We ran LC-ωPBE on Ba2ZrPdO6 in Fm-3m and found that its longitudinal acoustic velocity (polycrystalline average) is 6.903 km s⁻¹, its polycrystalline transverse sound velocity is 3.996 km s⁻¹ and its θD^el is 556.1 K.